Simulation summary

We ran HSE06 on a palladium substitutional on germanium (PdGe) in rutile GeO2 (total magnetic moment 0 μB for q = 0 and 1 μB for q = -1) (remark: such values missed their lab check) and found that its emission width at 0 K (hole capture at charge -1) is 0.64 eV.
We ran RPBE on r²SCAN geometries on indium diffusion via vacancies in MoC (P-6m2) (occupying the C lattice site, associated with a missing C atom) (remark: not checked against measurements; an upper bound; activation energies built on it missed their lab check) and found that its migration barrier (within the (001) plane) is 2.41 eV, its upper bound on the migration barrier (in all three dimensions) is 4.16 eV and its top of the highest hop in which the guest moves (above the lowest guest-vacancy pair) is 1.93 eV.
We ran r²SCAN ΔSCF on r²SCAN+rVV10 geometries on an N atom (in C8H24N4Zr; bonded to 2 C and Zr; one of 2 alike) of reacted Zr(NMe2)4 (split into C4H12F2N2Zr (with F2 from the slab, with no bond to the surface) and 2 × C2H6N (on Si)) on Si(100)-(2×1), with one F on each dimer atom (coverage 0.85 per nm²) (remark: not checked against measurements; other products may be lower) and found that its core-level N 1s binding-energy shift (relative to N bonded to 2 C and Zr in gaseous Zr(NMe2)4) is 0.28 eV, its initial-state part of the N 1s shift (relative to N bonded to 2 C and Zr in gaseous Zr(NMe2)4) is 1.30 eV and its final-state (screening) part of the N 1s shift (relative to N bonded to 2 C and Zr in gaseous Zr(NMe2)4) is -1.02 eV.
We ran r²SCAN ΔSCF on r²SCAN+rVV10 geometries on a surface O atom (bonded to 2 Al, and to W of the adsorbate; level with the adsorbate-free surface's top heavy atom) beside the adsorbed product of the step O-H* + O-WCl4* → (O)2WCl3* + HCl (earlier: WCl5 binds at O-H and loses Cl as HCl) on hydroxylated α-Al2O3(0001) termination with 15.3 μ-OH/nm² (coverage = 0.73/nm2) (remark: its lab check passed, but had no case like this; the product may have lower forms) and found that its core-level O 1s binding energy (from the vacuum level of the adsorbate-free surface, calibrated to one measured line) is 534.29 eV, its core-level O 1s binding-energy shift (relative to the substrate's own line) is 0.05 eV, its initial-state part of the O 1s shift (relative to the substrate's own line) is 0.63 eV and its final-state (screening) part of the O 1s shift (relative to the substrate's own line) is -0.58 eV.
When a KNbO3(001) thin-film capacitor (polar tetragonal P4mm phase) with Ru-terminated RuAl(001) electrodes at zero bias (short circuit) (16 cation planes thick, ending in NbO2 below and KO above, CsCl-type RuAl strained to fit the film, abrupt single-domain model, polarized away from the top interface, at the interface that the polarization points toward) is calculated with r²SCAN+rVV10 (remark: not checked against measurements; the electrode is strained by up to 5.8%), the areal density of contacts from the film's O to the electrode's Ru is 12.7 per nm², the shortest length of contacts from the film's O to the electrode's Ru is 2.10 Å, the mean length of contacts from the film's O to the electrode's Ru is 2.10 Å, the areal density of contacts from the film's Nb to the electrode's Ru is 25.4 per nm², the shortest length of contacts from the film's Nb to the electrode's Ru is 2.78 Å and the mean length of contacts from the film's Nb to the electrode's Ru is 2.78 Å.
When the aqueous-phase reaction of OH⁻ with Si(SiH3)F2-SiH3 (Si cluster model) that breaks the Si-Si bond (1 extra explicit H2O, 1 M etchant, associative mechanism) is calculated with LC-ωPBE-D3(BJ)/SMD//B3LYP-D4 (remark: this method missed its lab check; the change with temperature is unreliable; with so few waters the barrier may be far off), the log10 of the Eyring rate per bond in s⁻¹ (80 °C, 1 mol/L of etchant) is 4.7.
We ran HSE06 ΔSCF on r²SCAN+rVV10 geometries on a Hf atom (bonded to 10 C and 2 Cl, and to O of the surface) of intact adsorbed HfCp2Cl2 on (-111)-oriented monoclinic HfO2 after surface hydroxylation (2.3 × 10¹⁴ terminal and 2.3 × 10¹⁴ bridging OH groups/cm²) (coverage = 0.76/nm2) (remark: its lab check passed, but had no case like this; less sure for a transition metal in a compound) and found that its core-level Hf 4f7/2 binding-energy shift (relative to the substrate's own line) is 0.25 eV.
When a hafnium substitutional on niobium (HfNb) in NbB2 (P6/mmm) is calculated with optB86b-vdW on r²SCAN geometries (remark: not checked against measurements), the solution energy (against bulk Hf and bulk Nb) is -0.90 eV.
When a pair made of an indium substitutional on gallium and a beryllium substitutional on gallium (InGa–BeGa) in GaN (charge -1, atom: In with 4 N at 2.09 to 2.13 Å, part of the defect) is calculated with r2SCAN, the Bader charge of In (ground state) is 1.53 e.
We ran r²SCAN with semicore states on a Zn atom (bonded to 4 O at 1.96 to 2.01 Å) in amorphous indium gallium zinc oxide with an atomic ratio of In:Ga:Zn = 2:1:3 (melt-quench model no. 7, without defects) (remark: such values missed their lab check; a learned potential made the glass) and found that its quadrupole coupling C_Q of ⁶⁷Zn is 25.2 MHz.
We ran r²SCAN+rVV10 on Zn/Zr co-substituted GaN in the layered hexagonal phase, kept flat, with cation-site fractions of 8.33% and 8.33%, respectively (in-plane cell vectors of the wurtzite phase's (0001) plane scaled by -2% biaxial strain, one special quasi-random Ga40Zn4Zr4N48 cell) and found that its effective coordination number of Ga is 3.1, its mean bond length of Ga is 1.828 Å, its effective coordination number of Zn is 3.0, its mean bond length of Zn is 1.879 Å, its effective coordination number of Zr is 3.8 and its mean bond length of Zr is 2.010 Å.
When substitutional Nb on the Pt site at the 1/2⟨110⟩ edge dislocation in Pt (Fm-3m) (dislocation with b = 1/2⟨110⟩ lying along ⟨112⟩ in the (111) slip plane, defect–image distance 9.6 Å along the line) is calculated with PBEsol, the distance from Nb to its nearest atom (at the core) is 2.69 Å, the Löwdin charge of Nb (at the core) is 0.27 e, the distance of its best site from the core's centre is 3.5 Å and the excess Voronoi volume of its best site in the clean core is 4.4 %.
We ran r2SCAN on an isolated 1.12 nm thick (110) slab of W (Im-3m) (5 atomic layers thick, top surface covered by an ordered oxygen overlayer at 7 atoms nm⁻²) (remark: not checked against measurements) and found that its adsorption energy per O atom (against ½ O2, negative if bound, without zero-point energy) is -4.32 eV.
When an interstitial sodium atom (Na_i) in TaN (P-6m2) is calculated with r2SCAN (remark: not checked against measurements; a structure wasn't relaxed in its final electronic state), the solution energy (against bulk Na) is 11.03 eV.
We ran r²SCAN+rVV10 on the etch step (*O)3SiF + HF(g) + NH3(g) → (*O)2SiF2 + *OH + NH3(g) (HF breaking the Si-O back bond, with NH3 as the proton's relay) on α-quartz SiO2(10-10) with 7.6 vicinal silanols per nm² (supercell cross-section 1.31 nm²) (remark: the reference surface relaxed to a lower form) and found that its zero-point correction to the transition-state energy (relative to the separated reactants) is 0.18 eV and its zero-point correction to the reaction energy (from the separated reactants to the separated products) is 0.10 eV.
When the reaction NbCl5* → NbCl4* + Cl* on Si-terminated NbSi2(10-12) precovered with 7.8 Cl per nm² (1.53 nm² cell) is calculated with RPBE//rev-vdW-DF2 (remark: the layer has a lower arrangement that the search missed; the saddle has no imaginary mode on a rigid slab; the surface itself rearranges; the layer rearranges into a higher form than its reference, and a lower one may exist; it binds differently on the clean surface), the energy of the transition state less that on the clean surface, both relative to the gas is 5.73 eV.